fourth intermediate in the aqueous cleavage of the Si-O bond of Si(NH2)3-OSiH3 (a cluster model of silicon oxynitride) by HF with H3O⁺, 3 further explicit waters, etchant at 1 mol/L, its parts already together, associative path; at this point: adduct
functional: B3LYP-D4/C-PCM
Si-O distance (bond to the leaving group): 1.734 Å
Si-F distance (new bond): 1.731 Å
angle between the new bond and the bond to the leaving group: 91 degrees

bare amorphous InGaZnO4, surface Zn atom (bonded to 3 O, and to O of the adsorbate; 1.6 Å below the adsorbate-free surface's top heavy atom) beside intact adsorbed W(CO)6, coverage 0.86 per nm²
functional: PBEsol ΔSCF on r²SCAN+rVV10 geometries
remark: its lab check passed, but had no case like this; one small patch, and a learned potential made the glass; a bond of the surface opens
core-level Zn 2p3/2 binding-energy shift (relative to the substrate's own line): 0.32 eV

Al (space group #225), S at an interstitial site (Sᵢ)
functional: r²SCAN + defect scattering theory
residual resistivity in the dilute limit: 4.60 μΩ cm per at.%

neutral Ba atom interacting with a neutral Ta atom in vacuum, lowest electronic state found, head-on collision, by centre-of-mass energy
functional: scalar-relativistic CCSD(T)
remark: not checked against measurements
distance of closest approach (at 300 eV): 1.013 Å
distance of closest approach (at 1000 eV): 0.756 Å